Computed values

## Si dangling bond (backed by one Ge, one O and one Si) with added OH near the interface of HfO2/SiO2 on Si0.5Ge0.5(001) strained to Si, 0.4 Å into the Si<sub>0.5</sub>Ge<sub>0.5</sub> from interface 4, lower (001) face of Si<sub>0.5</sub>Ge<sub>0.5</sub> against SiO<sub>2</sub>
r²SCAN results
remark: one site in one model; the site was built around H, so may be tight; a lower structure may be missing; not checked against measurements
dissociation energy into the defect plus a free OH radical (positive if bound), charge 0 conserved: 5.26 eV
binding energy of OH (positive for bound) referenced to the free OH radical, E<sub>F</sub> at the valence-band maximum of Si<sub>0.5</sub>Ge<sub>0.5</sub>: 5.26 eV
energy to remove the bound OH as a free radical, with E<sub>F</sub> at mid-gap of Si<sub>0.5</sub>Ge<sub>0.5</sub>: 5.26 eV
energy released on binding a free OH radical, E<sub>F</sub> at the CBM of Si<sub>0.5</sub>Ge<sub>0.5</sub>: 5.14 eV

## a Si dangling bond (backed by three O) with added OH near the interface of SiO2 on Si0.75Ge0.25(001) strained to Si, 3.6 Å into the amorphous SiO2 from interface 2
HSE results
remark: one site in one model; the site was built around H, so may be tight; a lower structure may be missing; not checked against measurements
dissociation energy into the defect plus a free OH radical (positive if bound), charge 0 conserved: 5.86 eV
binding energy of OH (positive for bound) referenced to the free OH radical, E<sub>F</sub> at the valence-band maximum of Si<sub>0.75</sub>Ge<sub>0.25</sub>: 5.86 eV
energy to remove the bound OH as a free radical, with E<sub>F</sub> at mid-gap of Si<sub>0.75</sub>Ge<sub>0.25</sub>: 5.86 eV
energy released on binding a free OH radical, E<sub>F</sub> at the CBM of Si<sub>0.75</sub>Ge<sub>0.25</sub>: 5.86 eV